{"compound": "4H-SiC", "space_group": "P63mc", "system": "vacancy of Si next to interstitial H, 4H polytype, charge -3, Cs symmetry, local vibrational mode: the 2nd highest of 3 found about its light atoms, a bend or wag of H across its bond to C", "method": "PBEsol at r2SCAN's lattice", "remark": "further local modes may be missing", "harmonic wavenumber [cm-1]": 983}
{"compound": "SiO2 on 4H-SiC(0001) and (000-1)", "system": "C atom (bonded to 1 C at 1.66 Å and 3 Si at 1.92 to 1.93 Å; bonded to the added C; 5.8 Å into the 4H-SiC from the interface at the C face (000-1) of 4H-SiC) at C on Si's site (charge 0; 6.4 Å into the 4H-SiC from the interface at the C face (000-1) of 4H-SiC) in a stack", "method": "hybrid DFT (HSE06)", "remark": "one small model of the interface", "intrinsic-atomic-orbital (IAO) charge of C (ground state) [e]": -0.77}
{"compound": "CuNbTe2", "space_group": "P21/m, #11", "system": "at the r2SCAN equilibrium geometry, lattice constants ordered b < a < c", "method": "r2SCAN with spin–orbit coupling", "mean Fermi velocity [×10⁵ m/s]": 3.12}
{"compound": "polar Pca2₁ phase of HfO2 with 6.25 cat.% Y and compensating vacancies on 1.56% of O sites", "system": "(111) thin film under +1% epitaxial strain, equal biaxial, one Hf30Y2O63 SQS supercell, single-domain, Cartesian 1 along the longest lattice vector of the polar cell, 3 along +P with fluorite as the zero of polarization", "method": "DFT-PBEsol", "remark": "not checked against measurements", "piezoelectric constant d33,f of a clamped film (along its normal) [pm/V]": -0.94}
{"compound": "W(110) whose terrace holds 0.9 Cl atoms per nm²", "system": "etch step *WO2 + *Cl → WO2Cl(g) (the W is an adatom, and takes Cl from the terrace), 1.13 nm² surface cell", "method": "r2SCAN+rVV10", "remark": "not checked against measurements", "reaction energy (to the adsorbed products, before desorption) [eV]": 0.69, "reaction energy (to the adsorbed product in its lowest form found) [eV]": 0.60}
{"compound": "amorphous In-Ga-Zn oxide (In:Ga:Zn = 1:1:2)", "system": "Ga atom (neighbours O at 1.83, 1.88 and 1.89 Å; H at 1.55 Å; nearest metal In at 2.89 Å; 1.55 Å from the defect) at an O vacancy holding one H (charge -1; as H on metal; the missing O was bonded to 2 Ga and 1 Zn; nearest metals Ga at 1.6 Å, Zn at 2.0 Å, In at 3.0 Å, Zn at 3.2 Å and Zn at 3.4 Å)", "method": "DFT (r2SCAN)", "remark": "such values missed their lab check; a learned potential made the glass; it may ionize in a larger cell; metals trap two of the electrons, and in HSE06 such forms are almost never as stable as charge +1; includes a lasting rearrangement of the glass", "quadrupole coupling C_Q of ⁷¹Ga [MHz]": -23.1, "field-gradient asymmetry η": 0.62}
{"compound": "Si4O5N2/Si(001) interface", "system": "Si atom (bonded to 2 O at 1.59 to 1.63 Å and 2 N at 1.72 to 1.78 Å; 2.5 Å from the defect's centre; 1.5 Å into the amorphous Si4O5N2 from the interface) at a Si dangling bond (backed by two N and one O) (charge +1; 1.4 Å into the amorphous Si4O5N2 from the interface) in a stack", "method": "HSE06 ΔSCF", "remark": "atoms' shifts narrowly missed their lab check; one small model of the interface; the frozen core made Si's shifts 12% too large in test molecules", "core-level Si 2p binding-energy shift (relative to the same atom without the defect) [eV]": 1.18}
{"compound": "polar orthorhombic (space group No. 29) Hf0.5Zr0.5O2 with Sn on 6.25% of cation sites and uncompensated V_O on 3.12% of the O sublattice", "system": "zero stress, single Hf15Zr15Sn2O62 SQS, homogeneous polarization switching via the tetragonal phase", "method": "DFT (LDA)", "remark": "not checked against measurements; the tetragonal structure is distorted", "switching barrier [meV per formula unit]": 63.1, "energy of the reversed state relative to the start, with the dopants left in place [meV per formula unit]": 58.4, "spontaneous polarization (half the charge switched along c) [μC/cm²]": 47.2}
{"compound": "second transition state in the aqueous cleavage of the Si-Si bond of Si(SiH3)F2-SiH3 (a cluster model of silicon) by HF with HCl", "system": "3 further explicit waters, etchant at 1 mol/L, its parts already together, associative path; at this point: Si-Si breaks and H transfer", "method": "B3LYP-D4/C-PCM", "Si-Si distance (bond to the leaving group) [Å]": 3.004, "magnitude of the imaginary frequency [cm-1]": 114}
{"compound": "aqueous-phase [AsOCl(OH)]−", "system": "TPY-3 geometry, singlet spin state", "method": "ωB97M-V/SMD//B3LYP-D4 with no outer waters", "Wiberg bond order from As to Cl": 0.54, "Wiberg bond order from As to oxo": 1.25, "Wiberg bond order from As to hydroxide": 0.74}
{"compound": "reaction SiCH3* + H* → CH4* + Si* on Si-terminated hexagonal MoSi2(10-11)", "method": "rev-vdW-DF2", "remark": "not checked against measurements", "reaction energy (each species adsorbed separately) [eV]": 0.43}
{"compound": "β-Ga2O3 (C2/m) with Ce on 8.33% of the Ga sites (3.2×10²¹ cm⁻³)", "system": "periodic array of neutral dopants, site beside 6 O, at the undoped r2SCAN lattice, no spin-orbit coupling", "method": "TASK on r2SCAN geometries", "remark": "the same calculation in HSE06 missed its lab check; dopant states pin the Fermi level, so the carrier count is an estimate", "rise of the absorption edge (undoped host with as many electrons in rigid bands) [eV]": 0.454, "optical effective mass (undoped host with as many electrons in rigid bands) [m_e]": 0.358, "unscreened plasma energy (undoped host with as many electrons in rigid bands) [eV]": 0.989}
{"compound": "O vacancy near the interface of Hf0.5Zr0.5O2/SiO2 on Si(001)", "system": "0.9 Å into the amorphous Hf0.5Zr0.5O2 from interface 3, the second interface of SiO2 with Hf0.5Zr0.5O2, at a site bonded to 1 Si + 2 Zr", "method": "HISS", "remark": "one site in one model; the same calculation in HSE06 missed its lab check", "effective correlation energy U (charge 0) [eV]": 1.63}
{"compound": "an isolated pair of neutral Br and Os atoms", "system": "lowest electronic state found", "method": "scalar-relativistic r2SCAN", "energy of the next electron configuration found above the lowest (0.4 Å apart) [eV]": 0.84, "energy of the next electron configuration found above the lowest (1 Å apart) [eV]": 0.96, "energy of the next electron configuration found above the lowest (1.1 Å apart) [eV]": 0.14, "energy of the next electron configuration found above the lowest (1.4 Å apart) [eV]": 0.54, "energy of the next electron configuration found above the lowest (1.5 Å apart) [eV]": 0.03, "energy of the next electron configuration found above the lowest (1.6 Å apart) [eV]": 0.50}
{"compound": "gas-phase reaction Ru(EtCp)(dmpd) + H2O → Ru(dmpd)(OH) + EtCpH", "system": "dmpd: 2,4-dimethylpentadienyl", "method": "ωB97M-V//PBE0-D3(BJ)", "remark": "not checked against measurements", "reaction enthalpy at 298 K [kJ/mol]": 228.6, "Gibbs energy of reaction at 298 K and 1 bar [kJ/mol]": 213, "Gibbs energy of reaction at 500 K and 1 bar [kJ/mol]": 203, "Gibbs energy of reaction at 700 K and 1 bar [kJ/mol]": 193}
{"compound": "Ru(Me-amd)2(CO)2 adsorbed on Ru(0001) precovered with 5.0 H per nm²", "system": "1.59 nm² cell, Me-amd: N,N'-dimethylacetamidinate", "method": "rev-vdW-DF2", "remark": "the search may have missed a lower arrangement of the layer", "shortest bond from adsorbate Ru to surface Ru [Å]": 2.71, "shortest bond from adsorbate N to surface Ru [Å]": 2.14, "shortest bond from adsorbate C to surface Ru [Å]": 2.06, "shortest bond from adsorbate O to surface Ru [Å]": 2.16, "longest Ru-N bond length within the adsorbate [Å]": 2.26, "longest C-N bond length within the adsorbate [Å]": 1.48}
{"compound": "wurtzite Al0.67Sc0.33N with Ti on 4.17% of the cation sites and C on 4.17% of the anion sites", "system": "zero external stress, random alloy modelled by one Al30Sc16Ti2C2N46 SQS", "method": "r2SCAN+rVV10", "static permittivity perpendicular to c (at fixed strain)": 9.94, "static permittivity along c (at fixed strain)": 14.09}
{"compound": "amorphous In2O3", "system": "O atom (bonded to 3 In at 2.11 to 2.18 Å), defect-free, quenched sample 1", "method": "r2SCAN with semicore states", "remark": "such values missed their lab check; a learned potential made the glass", "quadrupole coupling C_Q of ¹⁷O [MHz]": 4.49}
{"compound": "Σ93 (825)[11-2] symmetric tilt grain boundary in fcc Cu", "method": "RPBE", "remark": "not checked against measurements", "work of separation [J/m²]": 2.02}
{"compound": "substitutionally doped 2H-MoTe2 (P63/mmc, Ta on Mo, site fraction 12.5%, N_Ta = 1.6×10²¹ cm⁻³)", "system": "bulk layered material, ordered neutral dopants, lattice constants fixed at pristine r2SCAN+rVV10 values, SOC neglected", "method": "TASK on r2SCAN+rVV10 geometries", "remark": "not checked against measurements; the band is ill-defined at some k-points; the mass is rough, as the band is strongly mixed", "band velocity relative to the undoped band's (corrected for the array's band folding, at the Fermi surface)": 0.95}
{"compound": "interstitial O in amorphous In-Ga-Zn oxide (In:Ga:Zn = 4:1:1)", "system": "at a site where it rests at charge 0 as a peroxide ion, with O bonded to In at 2.22 Å, In at 2.30 Å, In at 2.30 Å, and O bonded to In at 2.16 Å, In at 2.17 Å", "method": "HSE06 (relaxed in HSE06)", "remark": "a learned potential made the glass; not checked against measurements, and a related check on crystals missed; one site in one model; includes a lasting rearrangement of the glass", "effective correlation energy U [eV]": -0.98}
{"compound": "reaction MoH2Cp2* → MoH2(Cp)* + (Cp)* on Mo(321)", "method": "optB88-vdW//rev-vdW-DF2", "remark": "this method puts whole depositions too far uphill", "reaction energy (each species adsorbed separately) [eV]": -1.55}
{"compound": "(Zn, Hf)-codoped w-Al0.67Sc0.33N with Zn on 8.33% and Hf on 8.33% of cation sites", "system": "zero external stress, random alloy modelled by one Al24Sc16Hf4Zn4N48 SQS", "method": "r2SCAN+rVV10", "remark": "this method missed its lab check", "optical permittivity perpendicular to c": 5.37, "optical permittivity along c": 5.71}
{"compound": "the gas-phase reaction Ta(NtBu)(NEtMe)3 → Ta(NtBu)H(NEtMe)2 + MeN=CHMe", "method": "PBE0-D3(BJ)", "remark": "not checked against measurements", "activation enthalpy at 298 K (one step) [kJ/mol]": 183.4, "activation entropy at 298 K and 1 bar (one step) [J/(mol K)]": -10}
{"compound": "the transition state of the gas-phase protolysis MoH2Cp2 + HCOOH → MoH(HCOO)Cp2 + H2", "system": "singlet path", "method": "ωB97X-D3(BJ)", "magnitude of the imaginary frequency [cm-1]": 537, "Mo-H distance (additional bond between the two reactants) [Å]": 2.43, "Mo-H Mayer bond order (additional bond between the two reactants)": 0.16, "total Hirshfeld charge on the first reactant's atoms [e]": 0.57}
{"compound": "SiH4 adsorbed on Si-CH3-terminated a-SiO2 (4.1 Si-CH3 nm⁻²)", "system": "molecular adsorbate, areal density 0.69 nm⁻²", "method": "RPA+rSE@PBEsol//r2SCAN+rVV10", "remark": "not checked against measurements; one small patch, and a learned potential made the glass", "adsorption energy (negative if bound) [eV]": -0.27}
{"compound": "gas-phase reaction Rh(allyl)(chd) + NH3 → Rh(NH2)(chd) + propene", "system": "chd: 1,3-cyclohexadiene", "method": "r2SCAN-D4//PBE0-D3(BJ)", "remark": "not checked against measurements; the saddle lies below the separated products; the barrier from the reactants' complex may be much higher", "activation enthalpy at 298 K (one step, from separated reactants) [kJ/mol]": 56.5}
{"compound": "cobalt disilicide (CoSi2)", "space_group": "Fm-3m, #225", "system": "fluorite structure, uniaxial compression along [100], other stress components relaxed", "method": "DFT (r2SCAN)", "stiffness of the softest long-wavelength acoustic wave (at 12% compressive strain) [GPa]": 3.5}
{"compound": "Ag_4 on θ-TaN(0001) terminated by 1 ML NH at the next N sites", "system": "lowest-energy structure found, unreacted with the surface", "method": "DFT-PBEsol", "remark": "the same calculation in r2SCAN+rVV10 missed its lab check; a larger cell may hold a lower, longer shape; an idealized termination", "binding energy per atom against isolated adatoms (positive if bound) [eV]": 1.09, "energy to detach one atom as an isolated adatom [eV]": 1.33, "energy per atom relative to the bulk metal [eV]": 1.49, "binding energy per atom against free atoms (positive if bound) [eV]": 1.60, "energy to split into adsorbed clusters of 2 and 2 atoms [eV]": 1.11}
{"compound": "Sn-doped Si (Fd-3m, 3.12 at.% substitutional Sn, 1.5×10²¹ cm⁻³)", "system": "neutral dopants in a periodic supercell, undoped r2SCAN lattice parameters, without SOC", "method": "TASK on r2SCAN geometries", "remark": "not checked against measurements", "number of free carriers per dopant in the host's bands": 0.00}
{"compound": "polar orthorhombic (Pca21) ZrO2 with Ge on 6.25% of the cation sites", "system": "(111) film at +2% biaxial strain, one quasi-random Zr30Ge2O64 cell, uniform polarization reversal with the polar and spacer layers swapping roles", "method": "DFT (LDA)", "remark": "not checked against measurements; the polar phase is strongly distorted", "switching barrier [meV per formula unit]": 8.1, "energy of the reversed state relative to the start, with the dopants left in place [meV per formula unit]": 0.0, "spontaneous polarization (half the charge switched along c) [μC/cm²]": 40.4}
{"compound": "amorphous Al2O3 with 7.2 OH/nm²", "system": "reaction acetone → C3H5O* + H* (as an enolate), supercell area 1.11 nm², p_gas = 10 Pa", "method": "transition-state theory on rev-vdW-DF2//r2SCAN+rVV10", "remark": "this method missed its lab check on sticking probabilities; a lower path may exist; includes a surface proton's move; one patch of a glass that a learned potential made; other bonds change too; the product can fall back, so it assumes a further step that takes 1 s; the slab has a lower form; with estimated vibrations", "log10 of the net rate per site in s⁻¹, ignoring competing reactions (150 °C)": -9.9, "log10 of the net rate per site in s⁻¹, ignoring competing reactions (250 °C)": -10.9, "log10 of the net rate per site in s⁻¹, ignoring competing reactions (350 °C)": -11.6, "log10 of the net rate per site in s⁻¹, ignoring competing reactions (450 °C)": -12.1}